Calculated properties

Fe3OF5 (space group P2_1) by r2SCAN+U shifted to the HSE06 gap => refractive index at long wavelengths 1.75, electronic permittivity 3.06, refractive index at 589 nm 1.86, birefringence at long wavelengths 0.174, birefringence at 589 nm 0.313, onset of direct absorption at 1 per μm 2.11 eV
LaVO2(IO3)4·H2O (space group P21) by r2SCAN shifted to the HSE06 gap => refractive index at long wavelengths 1.99, electronic permittivity 3.97, refractive index at 589 nm 2.05, birefringence at long wavelengths 0.053, birefringence at 589 nm 0.062, Abbe number 26
RbLiSi2O5 (space group P2_1) by r2SCAN shifted to the HSE06 gap => refractive index at long wavelengths 1.55, electronic permittivity 2.42, refractive index at 589 nm 1.57, birefringence at long wavelengths 0.013, birefringence at 589 nm 0.013, Abbe number 78
C10H9CuN2O8 (space group P-1) by r2SCAN+rVV10 shifted to the HSE06 gap => refractive index at long wavelengths 1.86, electronic permittivity 3.46, refractive index at 589 nm 1.96, birefringence at long wavelengths 0.453, birefringence at 589 nm 0.579, onset of direct absorption at 1 per μm 2.86 eV
ZrSn2Se4 (space group Pbam) by r2SCAN+rVV10 shifted to the HSE06 gap => refractive index at long wavelengths 3.22, electronic permittivity 10.3, refractive index at 589 nm 4.29, birefringence at long wavelengths 0.242, birefringence at 589 nm 1.221, onset of direct absorption at 1 per μm 1.10 eV
TlAlSn2F8 (space group P-1) by r2SCAN shifted to the HSE06 gap => refractive index at long wavelengths 1.75, electronic permittivity 3.05, refractive index at 589 nm 1.79, birefringence at long wavelengths 0.087, birefringence at 589 nm 0.112, Abbe number 24
PbGdF5 (space group C2/c) by r2SCAN shifted to the HSE06 gap => refractive index at long wavelengths 1.72, electronic permittivity 2.95, refractive index at 589 nm 1.74, birefringence at long wavelengths 0.020, birefringence at 589 nm 0.021, Abbe number 52
ZrSe2 (space group P-6m2) by r2SCAN+rVV10 shifted to the HSE06 gap => refractive index at long wavelengths 3.09, electronic permittivity 9.53, refractive index at 589 nm 3.92, birefringence at long wavelengths 0.269, birefringence at 589 nm 1.307, onset of direct absorption at 1 per μm 1.76 eV
Cd2Sn3O8 (space group C2/m) by r2SCAN shifted to the HSE06 gap => refractive index at long wavelengths 1.93, electronic permittivity 3.71, refractive index at 589 nm 1.97, birefringence at long wavelengths 0.040, birefringence at 589 nm 0.038, Abbe number 25
Li3Sc2PuS6 (space group C2/m) by r2SCAN shifted to the HSE06 gap => refractive index at long wavelengths 2.41, electronic permittivity 5.79, refractive index at 589 nm 2.59, birefringence at long wavelengths 0.206, birefringence at 589 nm 0.312, onset of direct absorption at 1 per μm 2.40 eV
K4HgAs2 (space group R-3m) by r2SCAN+rVV10 shifted to the HSE06 gap => refractive index at long wavelengths 2.35, electronic permittivity 5.54, refractive index at 589 nm 2.95, birefringence at long wavelengths 0.755, birefringence at 589 nm 1.384, onset of direct absorption at 1 per μm 2.08 eV
Na2LiVO4 (space group Pmn21) by r2SCAN shifted to the HSE06 gap => refractive index at long wavelengths 1.74, electronic permittivity 3.04, refractive index at 589 nm 1.78, birefringence at long wavelengths 0.007, birefringence at 589 nm 0.009, Abbe number 30